DFT results

[DFT-PBEsol] cubic V7Ir (space group Im-3m): bulk modulus B = 230 GPa